## W2IrCo in P4/mmm, neutral Ir vacancy, 32-atom cell, from the pure elements
PET-OMat-S (machine-learned potential) results
defect formation energy: 3.57 eV

## antiperovskite Cr3NAs
HSE06 hybrid DFT results
net moment: 0.70 μB/atom

## ZrVMoGe2 in Pmc21
LAK results
remark: doubtful: it includes the strain energy of another functional's geometry
energy of mixing from V2MoGe2 and Zr2MoGe2 in the P4/mbm structure: 69.89 meV/atom

## CaP4 in P2_1/c
DFT (PBEsol) results
remark: without LO-TO splitting
top optical phonon: 476 cm-1

## CaCu2As2 in P-3m1, (11-20) surface, 6.0 Å film
DFT-LDA results
calculated band gap: 0.00 eV

## CuPtBiS3 in P2_12_12_1
DFT (PBEsol) results
energy of formation: -0.43 eV/atom

## Mg3ZnPt6Si2 in R3m
DFT (PBEsol) results
remark: doubtful: the cell and its end members may not have kept one structure
energy of mixing from Mg2Pt3Si and Zn2Pt3Si in the R-3m structure: -7.498 meV/atom

## CaNiIn2 in Cmcm
PBEsol+DMFT results
calculated band gap: 0.00 eV

## SrPd2Sb2(100) slab in P4/nmm, 9.3 Å thick film
MS-B86bl results
remark: doubtful: it includes the strain energy of another functional's geometry
surface energy: 0.67 J/m2

## Ni5Pd3Au6Al2 in C2
r2SCAN meta-GGA results
remark: doubtful: the average over energy may be far from the value at the Fermi level itself, and can even change the other way
density of states within about 0.4 eV of the Fermi level: 0.679 states/eV per atom

## Ga5AlP5As in P1, Te substitutional on P (Te_P) (site 5 of 5), 1 in every 10 substituted
TPSS results
calculated widest gap near the Fermi level: 0.255 eV
calculated gap between filled and empty levels: 0.000 eV

## LuLaO2(11-20) slab in R-3m, 5.1 Å thick film
r2SCAN+D4 results
work function: 2.92 eV

## ordered In0.5Ga0.5As in Pmm2, Al substitutional on In (Al_In) (site 1 of 2), 1 in every 6 substituted
r2SCAN+D3(BJ) results
substitution energy: -0.53 eV

## ScAgP2Se6 in P-31c
HISS results
calculated smallest direct gap: 3.001 eV

## KLuO2 in P63/mmc
HISS+SOC results
calculated smallest direct gap: 6.171 eV
hole mass (harmonic mean over directions): 1.240 m_e

## PdNiIn4 in Fmmm, Pb substituting for In, 1 in 16
DFT (PBEsol) results
density of states within about 0.4 eV of the Fermi level: 0.475 states/eV per atom

## CaCuSb in P6_3/mmc
DFT (PBEsol) results
remark: doubtful: the average over energy may be far from the value at the Fermi level itself, and can even change the other way
density of states within about 0.4 eV of the Fermi level: 0.170 states/eV per atom

## Mg5Rh6Bi, thin (010)-oriented layer, parent-cubic {110} orientation, with a thickness of about 13 Å
HSEsol results
density of states within about 0.2 eV of the Fermi level: 0.304 states/eV per atom

## Na2TiNi2S4(010) slab in C2/m, 3.5 Å thick film
DFT (PBEsol) results
surface energy: 0.47 J/m2

## LiTl2SbCl6 in C2/m, Sn substitutional on Sb (Sn_Sb), 1 in every 4 substituted
HSE06 hybrid DFT results
calculated widest gap near the Fermi level: 1.808 eV
calculated gap between filled and empty levels: 0.907 eV
net spin moment of the cell: 1 μB
largest spin moment on one atom: 0.309 μB

## Sc4Ru2GaSn in R-3m, neutral Sn monovacancy (V_Sn), relative to the pure elements, supercell of 32 atoms
r2SCAN meta-GGA results
defect formation energy: 1.35 eV

## Ni6SnSe2 in Cm, In substitutional on Sn (In_Sn), 1 in every 4 substituted
r2SCAN meta-GGA results
density of states within about 0.4 eV of the Fermi level: 0.690 states/eV per atom

## Li2RaGeTe4 in I-42m
HSE06 hybrid DFT results
calculated band gap: 1.08 eV

## CsKPdH2 in I4mm
HLE17 results
mean electron mass: 0.51 m_e

## CaScSe2 in P4/mmm, (110) surface, 8.4 Å film
HSE06 hybrid DFT results
work function: 2.39 eV

## CoTl2GeO6 in R3, In substitutional on Ge (In_Ge), 1 in every 4 substituted
DFT (PBEsol) results
density of states within about 0.4 eV of the Fermi level: 0.379 states/eV per atom
spin polarisation near the Fermi level: -69.24 %
net spin moment of the cell: 13.19 μB
largest spin moment on one atom: 2.613 μB

## Si7C in I-42m, (100) surface, 7.8 Å film
r2SCAN+rVV10 results
surface energy: 2.00 J/m2

## Ti3Zn2Ga in P4/mmm, (110) surface, 5.9 Å film
r2SCAN+D3(BJ)+SOC results
work function: 3.91 eV

## C14 Laves phase ScTc2 in P6_3/mmc, neutral Sc monovacancy (V_Sc), simulation box of 36 atoms
vdW-DF3-opt1 results
density of states within about 0.4 eV of the Fermi level: 0.926 states/eV per atom

## RuS in P4/nmm, sheet, 2 layers
rVV10 results
work function: 4.85 eV

## W5RuPt4(101) slab in P4/mmm, 10.8 Å thick film
DFT (PBEsol) results
density of states within about 0.2 eV of the Fermi level: 0.938 states/eV per atom

## BaPd6Ge4 in P-6m2, Ga substitutional on Ge (Ga_Ge) (9-fold site), 1 in every 12 substituted
r2SCAN meta-GGA results
lattice constant a: 7.290 Å
lattice constant c: 4.132 Å
mean distance from the doped site to its 9 nearest neighbours: 2.611 Å
change in volume per atom: -0.158 %